When gaseous BMe2(NH2) (name: aminodimethylborane) is calculated with binary-encounter-Bethe (BEB) theory on G0W0 levels//ωB97X-D3(BJ) (remark: not checked against measurements), the total electron-impact ionization cross section at 12 eV is 0.215 Å², the total electron-impact ionization cross section at 15 eV is 1.29 Å², the total electron-impact ionization cross section at 20 eV is 3.87 Å², the total electron-impact ionization cross section at 30 eV is 7.61 Å², the total electron-impact ionization cross section at 50 eV is 10.6 Å² and the total electron-impact ionization cross section at 70 eV is 11.2 Å². When gaseous WF6(NMe3) (name: hexafluoro(trimethylamine)tungsten) is calculated with binary-encounter-Bethe (BEB) theory on G0W0 levels//ωB97X-D3(BJ) (remark: not checked against measurements), the total electron-impact ionization cross section at 12 eV is 0.0254 Å², the total electron-impact ionization cross section at 15 eV is 0.569 Å², the total electron-impact ionization cross section at 20 eV is 4.23 Å², the total electron-impact ionization cross section at 30 eV is 11.2 Å², the total electron-impact ionization cross section at 50 eV is 18.2 Å² and the total electron-impact ionization cross section at 70 eV is 20.8 Å². We ran binary-encounter-Bethe (BEB) theory on Hartree-Fock orbitals with an ωB97M-V threshold on gaseous SnCl3(OMe) (name: trichloro(methoxo)tin) (remark: not checked against measurements) and found that its total electron-impact ionization cross section at 12 eV is 0.0934 Å² and its total electron-impact ionization cross section at 15 eV is 1.26 Å². When gaseous AsCl2Br (name: bromodichloroarsine) is calculated with binary-encounter-Bethe (BEB) theory on G0W0 levels//ωB97X-D3(BJ) (remark: not checked against measurements), the total electron-impact ionization cross section at 12 eV is 0.433 Å², the total electron-impact ionization cross section at 15 eV is 2.58 Å², the total electron-impact ionization cross section at 20 eV is 6.36 Å², the total electron-impact ionization cross section at 30 eV is 11.1 Å², the total electron-impact ionization cross section at 50 eV is 14.4 Å² and the total electron-impact ionization cross section at 70 eV is 14.7 Å². When gaseous AlCl2(OEt) (name: dichloro(ethoxo)aluminium) is calculated with binary-encounter-Bethe (BEB) theory on Hartree-Fock orbitals with an ωB97M-V threshold (remark: not checked against measurements), the total electron-impact ionization cross section at 12 eV is 0.0963 Å² and the total electron-impact ionization cross section at 15 eV is 1.23 Å². When gaseous ReO3 (name: rhenium trioxide) is calculated with binary-encounter-Bethe (BEB) theory on Hartree-Fock orbitals with an ωB97M-V threshold (remark: not checked against measurements; its ionization threshold is unsure), the total electron-impact ionization cross section at 12 eV is 0.0532 Å², the total electron-impact ionization cross section at 15 eV is 0.358 Å² and the total electron-impact ionization cross section at 20 eV is 1.56 Å². When gaseous CrOBr2 (name: dibromooxochromium) is calculated with binary-encounter-Bethe (BEB) theory on Hartree-Fock orbitals with an ωB97M-V threshold (remark: not checked against measurements; its ionization threshold is unsure), the total electron-impact ionization cross section at 12 eV is 0.260 Å². When gaseous WSF4 (name: tetrafluorosulfidotungsten) is calculated with binary-encounter-Bethe (BEB) theory on G0W0 levels//ωB97X-D3(BJ) (remark: not checked against measurements), the total electron-impact ionization cross section at 12 eV is 0.0265 Å², the total electron-impact ionization cross section at 15 eV is 0.655 Å², the total electron-impact ionization cross section at 20 eV is 2.71 Å², the total electron-impact ionization cross section at 30 eV is 6.49 Å², the total electron-impact ionization cross section at 50 eV is 10.1 Å² and the total electron-impact ionization cross section at 70 eV is 11.4 Å². When gaseous WH2Cl4 (name: tetrachlorodihydridotungsten) is calculated with binary-encounter-Bethe (BEB) theory on G0W0 levels//ωB97X-D3(BJ) (remark: not checked against measurements), the total electron-impact ionization cross section at 12 eV is 0.314 Å², the total electron-impact ionization cross section at 15 eV is 2.66 Å², the total electron-impact ionization cross section at 20 eV is 7.70 Å², the total electron-impact ionization cross section at 30 eV is 14.1 Å², the total electron-impact ionization cross section at 50 eV is 18.8 Å² and the total electron-impact ionization cross section at 70 eV is 19.5 Å². When gaseous SiF4(NMe3) (name: tetrafluoro(trimethylamine)silicon) is calculated with binary-encounter-Bethe (BEB) theory on G0W0 levels//ωB97X-D3(BJ) (remark: not checked against measurements), the total electron-impact ionization cross section at 12 eV is 0.0237 Å², the total electron-impact ionization cross section at 15 eV is 0.422 Å², the total electron-impact ionization cross section at 20 eV is 3.29 Å², the total electron-impact ionization cross section at 30 eV is 8.93 Å², the total electron-impact ionization cross section at 50 eV is 14.6 Å² and the total electron-impact ionization cross section at 70 eV is 16.6 Å². When gaseous CrO2Cl(NH2) (name: amidochlorodioxochromium) is calculated with binary-encounter-Bethe (BEB) theory on G0W0 levels//ωB97X-D3(BJ) (remark: not checked against measurements), the total electron-impact ionization cross section at 12 eV is 0.148 Å², the total electron-impact ionization cross section at 15 eV is 1.29 Å², the total electron-impact ionization cross section at 20 eV is 3.90 Å², the total electron-impact ionization cross section at 30 eV is 7.63 Å², the total electron-impact ionization cross section at 50 eV is 11.1 Å² and the total electron-impact ionization cross section at 70 eV is 12.1 Å². When gaseous GeMe3(OH) (name: hydroxytrimethylgermane) is calculated with binary-encounter-Bethe (BEB) theory on G0W0 levels//ωB97X-D3(BJ) (remark: not checked against measurements), the total electron-impact ionization cross section at 12 eV is 0.330 Å², the total electron-impact ionization cross section at 15 eV is 1.67 Å², the total electron-impact ionization cross section at 20 eV is 5.20 Å², the total electron-impact ionization cross section at 30 eV is 10.2 Å², the total electron-impact ionization cross section at 50 eV is 14.2 Å² and the total electron-impact ionization cross section at 70 eV is 15.0 Å². We ran binary-encounter-Bethe (BEB) theory on G0W0 levels//ωB97X-D3(BJ) on gaseous SbOF (name: fluorooxoantimony) (remark: not checked against measurements) and found that its total electron-impact ionization cross section at 12 eV is 0.128 Å², its total electron-impact ionization cross section at 15 eV is 0.795 Å², its total electron-impact ionization cross section at 20 eV is 2.23 Å², its total electron-impact ionization cross section at 30 eV is 4.31 Å², its total electron-impact ionization cross section at 50 eV is 6.18 Å² and its total electron-impact ionization cross section at 70 eV is 6.74 Å². When gaseous AlOI (name: iodooxoaluminium) is calculated with binary-encounter-Bethe (BEB) theory on G0W0 levels//ωB97X-D3(BJ) (remark: not checked against measurements), the total electron-impact ionization cross section at 12 eV is 0.572 Å², the total electron-impact ionization cross section at 15 eV is 2.29 Å², the total electron-impact ionization cross section at 20 eV is 4.79 Å², the total electron-impact ionization cross section at 30 eV is 7.72 Å², the total electron-impact ionization cross section at 50 eV is 9.68 Å² and the total electron-impact ionization cross section at 70 eV is 9.82 Å². When gaseous GeF4(PH3) (name: tetrafluoro(phosphine)germanium) is calculated with binary-encounter-Bethe (BEB) theory on G0W0 levels//ωB97X-D3(BJ) (remark: not checked against measurements), the total electron-impact ionization cross section at 12 eV is 0.0112 Å², the total electron-impact ionization cross section at 15 eV is 0.274 Å², the total electron-impact ionization cross section at 20 eV is 2.21 Å², the total electron-impact ionization cross section at 30 eV is 5.94 Å², the total electron-impact ionization cross section at 50 eV is 9.66 Å² and the total electron-impact ionization cross section at 70 eV is 11.0 Å². When gaseous TaCl4(OH) (name: tetrachloro(hydroxo)tantalum) is calculated with binary-encounter-Bethe (BEB) theory on G0W0 levels//ωB97X-D3(BJ) (remark: not checked against measurements), the total electron-impact ionization cross section at 12 eV is 0.155 Å², the total electron-impact ionization cross section at 15 eV is 2.42 Å², the total electron-impact ionization cross section at 20 eV is 7.27 Å², the total electron-impact ionization cross section at 30 eV is 13.6 Å², the total electron-impact ionization cross section at 50 eV is 18.6 Å² and the total electron-impact ionization cross section at 70 eV is 19.6 Å². We ran binary-encounter-Bethe (BEB) theory on G0W0 levels//ωB97X-D3(BJ) on gaseous CH2ClBr (name: bromochloromethane) (remark: not checked against measurements) and found that its total electron-impact ionization cross section at 12 eV is 0.319 Å², its total electron-impact ionization cross section at 15 eV is 1.75 Å², its total electron-impact ionization cross section at 20 eV is 4.23 Å², its total electron-impact ionization cross section at 30 eV is 7.55 Å², its total electron-impact ionization cross section at 50 eV is 10.0 Å² and its total electron-impact ionization cross section at 70 eV is 10.4 Å². When gaseous BCl3(PH3) (name: trichloro(phosphine)boron) is calculated with binary-encounter-Bethe (BEB) theory on G0W0 levels//ωB97X-D3(BJ) (remark: not checked against measurements), the total electron-impact ionization cross section at 12 eV is 0.539 Å², the total electron-impact ionization cross section at 15 eV is 2.78 Å², the total electron-impact ionization cross section at 20 eV is 6.98 Å², the total electron-impact ionization cross section at 30 eV is 12.6 Å², the total electron-impact ionization cross section at 50 eV is 16.8 Å² and the total electron-impact ionization cross section at 70 eV is 17.3 Å². When gaseous SiF4(thf) (name: tetrafluoro(tetrahydrofuran)silicon) is calculated with binary-encounter-Bethe (BEB) theory on G0W0 levels//ωB97X-D3(BJ) (remark: not checked against measurements), the total electron-impact ionization cross section at 12 eV is 0.0444 Å², the total electron-impact ionization cross section at 15 eV is 0.746 Å², the total electron-impact ionization cross section at 20 eV is 3.75 Å², the total electron-impact ionization cross section at 30 eV is 9.77 Å², the total electron-impact ionization cross section at 50 eV is 15.8 Å² and the total electron-impact ionization cross section at 70 eV is 17.9 Å². When gaseous HNSi (name: iminosilylene) is calculated with binary-encounter-Bethe (BEB) theory on G0W0 levels//ωB97X-D3(BJ) (remark: not checked against measurements), the total electron-impact ionization cross section at 12 eV is 0.390 Å², the total electron-impact ionization cross section at 15 eV is 1.44 Å², the total electron-impact ionization cross section at 20 eV is 2.86 Å², the total electron-impact ionization cross section at 30 eV is 4.62 Å², the total electron-impact ionization cross section at 50 eV is 5.82 Å² and the total electron-impact ionization cross section at 70 eV is 5.93 Å². When gaseous SiF3I (name: trifluoroiodosilane) is calculated with binary-encounter-Bethe (BEB) theory on G0W0 levels//ωB97X-D3(BJ) (remark: not checked against measurements), the total electron-impact ionization cross section at 12 eV is 0.291 Å², the total electron-impact ionization cross section at 15 eV is 1.28 Å², the total electron-impact ionization cross section at 20 eV is 3.13 Å², the total electron-impact ionization cross section at 30 eV is 6.38 Å², the total electron-impact ionization cross section at 50 eV is 9.19 Å² and the total electron-impact ionization cross section at 70 eV is 9.98 Å². When gaseous BCl (name: boron monochloride) is calculated with binary-encounter-Bethe (BEB) theory on G0W0 levels//ωB97X-D3(BJ) (remark: not checked against measurements), the total electron-impact ionization cross section at 12 eV is 0.262 Å², the total electron-impact ionization cross section at 15 eV is 0.817 Å², the total electron-impact ionization cross section at 20 eV is 2.08 Å², the total electron-impact ionization cross section at 30 eV is 3.77 Å², the total electron-impact ionization cross section at 50 eV is 5.04 Å² and the total electron-impact ionization cross section at 70 eV is 5.21 Å². We ran binary-encounter-Bethe (BEB) theory on G0W0 levels//ωB97X-D3(BJ) on gaseous TiCl3(dmae) (name: trichloro(2-dimethylaminoethoxo)titanium) (remark: not checked against measurements) and found that its total electron-impact ionization cross section at 12 eV is 0.674 Å², its total electron-impact ionization cross section at 15 eV is 4.03 Å², its total electron-impact ionization cross section at 20 eV is 10.5 Å², its total electron-impact ionization cross section at 30 eV is 19.7 Å², its total electron-impact ionization cross section at 50 eV is 27.3 Å² and its total electron-impact ionization cross section at 70 eV is 29.0 Å². When gaseous BCl2(OiPr) (name: dichloro(isopropoxy)borane) is calculated with binary-encounter-Bethe (BEB) theory on Hartree-Fock orbitals with an ωB97M-V threshold (remark: not checked against measurements), the total electron-impact ionization cross section at 12 eV is 0.0855 Å².